Simulation summary

HfRuRhGa (F-43m) by r2SCAN → g(E_F) 0.079 per eV per atom
PbTc2O6 (R-3m) by r2SCAN → g(E_F) 0.19 per eV per atom
Sc2Nb2C3 (C2/m) by r2SCAN → g(E_F) 0.33 per eV per atom
Ba5InGa2 (I4/mcm) by r2SCAN → g(E_F) 1.00 per eV per atom